First-principles data

SiS2 (space group P2_1/c), indium atom occupying a silicon lattice site (InSi), 6.25% In / r2SCAN+D3(BJ) / theoretical maximum gap around the Fermi energy: 3.283 eV / theoretical HOMO-LUMO gap: 0.039 eV
(11-20)-oriented SrNbO3 surface (space group R-3c), 8.5 Å film / DFT (r2SCAN) / surface energy: 1.45 J/m^2
(100)-oriented NbWMo3 surface (space group I4mm), 11.1 Å film / vdW-DF2 / vacuum work function: 4.38 eV
Li2MgMnF6 (space group R3), lead atom occupying a lithium lattice site (PbLi) (site 1 of 2), 1 in 8 / SCAN+rVV10 (remark: doubtful: it includes the strain energy of another functional's geometry) / substitution energy E_sub: 6.16 eV
InGa3Sb4 (space group P3m1), neutral antimony monovacancy (VSb) (site 4 of 4), 32-atom cell, from the pure elements / MS-PBEl (remark: doubtful: it includes the strain energy of another functional's geometry) / defect formation energy: 1.69 eV
CaMg2MnSe4 (space group Fmmm) / LAK / highest spin moment of any atom: 4.408 μB
Sn2PtSe6 (space group C2/m), Bi substituting for Se (next to 1 Pt and 2 Sn), 1 in 18 / optB88-vdW (remark: doubtful: it includes the strain energy of another functional's geometry) / substitution energy E_sub: 1.13 eV
Cr4InAlC2 (space group P-6m2), (11-20) surface, 7.2 Å film / DFT (r2SCAN) (remark: doubtful) / vacuum work function: 4.13 eV